Simulation summary

Compound & System & Theory & Remark & Result \\
\hline
near-interfacial O_i defect in an a-HfO₂/a-InGaZn₄O₇ stack & 1.0 Å into the amorphous InGaZn4O7 from interface 2, bonded to 2 O at charge +2, bonded to 2 Hf + 1 Zn at charge -2 & r²SCAN & one site in one model; a metastable level in HSE06; the glass itself may hold the carrier; includes a wider rearrangement of the stack; not converged with the cell's size; its depth differs with its charge; the same calculation in HSE06 missed its lab check & trap energy E_T − E_V for the -1/-2 transition, with respect to the a-InGaZn₄O₇ valence band 0.82 eV \\
oxygen-vacancy–nitrogen complex near the interface of an amorphous Al₂O₃ film on amorphous InGaZn₄O₇ & 0.7 Å into the amorphous Al2O3 from interface 1 & r²SCAN & one site in one model; one charge is only metastable; the same calculation in HSE06 missed its lab check & trap energy E_T − E_V for the 0/-1 transition, with respect to the a-InGaZn₄O₇ valence band 1.40 eV \\